Simulation summary

Crystal & Symmetry & Functional & Remark & E_form [eV per atom] & lab value \\
\hline
double perovskite Ba2ScTaO6 & Fm-3m & DFT-r2SCAN & - & -3.54 & - \\
LuAgNb4O12 & P-1 & DFT-PBEsol & - & -2.56 & - \\
Sc2AlAs3 & P-6m2 & vdW-DF-cx & - & -0.93 & - \\
lithium aluminum ditelluride (LiAlTe2) & R-3m & optB88-vdW & - & -0.67 & - \\
LaScNb2O8 & I-4 & DFT-PBEsol & - & -3.17 & - \\
L12 Pt3Ag & Pm-3m & PET-OMat-S (machine-learned potential) & - & 0.02 & - \\
CsAg3S2 & C2/m & PBE+D4 & doubtful: it includes the strain energy of another functional's geometry & -0.42 & - \\
Na3FeP2 & Ibam & DFT-PBE & - & -0.35 & - \\
ordered Ga0.25Al0.75N & Pmm2 & rSCAN & doubtful: it includes the strain energy of another functional's geometry & -1.29 & - \\
Hf3NbN4 & Pm-3m & PET-OMAD-S (machine-learned potential) & - & -1.75 & - \\
ScTaS2 & P-3m1 & optB86b-vdW & doubtful: it includes the strain energy of another functional's geometry & -1.44 & - \\
Zr6AlSiC4 & P-6m2 & optB88-vdW & - & -0.91 & - \\
Li2TaNbO6 & C2 & SevenNet-l3i5+D3(BJ) (machine-learned potential) & - & -2.56 & - \\
MnP-type MnAs & Pnma & DFT-PBEsol & not the ground state; doubtful: it includes the strain energy of another functional's geometry & -0.20 & MnAs (P63/mmc): formation enthalpy = -56.9 kJ/mol (298.15 K) \\
Zn7SSe6 & Imm2 & PBEsol+D3 & doubtful: it includes the strain energy of another functional's geometry & -0.58 & - \\
Pb6S5Se & P-3m1 & DFT-PBEsol & - & -0.56 & - \\
LiHV2O6 & R3 & DFT-PBE & doubtful: it includes the strain energy of another functional's geometry & -1.86 & - \\
Ru2CoPdSi8 & R3m & PET-OMat-S (machine-learned potential) & - & -0.32 & - \\
AgAs3 & Pm-3m & PET-MAD-S 1.6 (machine-learned potential) & - & 0.56 & - \\
Cu2InGaO4 & P-3m1 & vdW-DF-C09 & - & -1.30 & - \\
ordered Ga0.75Al0.25Sb & Cc & PET-OMAD-S (machine-learned potential) & - & -0.12 & - \\
In2AlSb3 & Imm2 & DFT-PBE & - & -0.14 & - \\
CoAu2CuSn4 & P2/m & SevenNet-l3i5 (machine-learned potential) & - & -0.12 & - \\
Mo3CrN4 & P-3m1 & MACE-MPA-0 (machine-learned potential) & - & -0.41 & - \\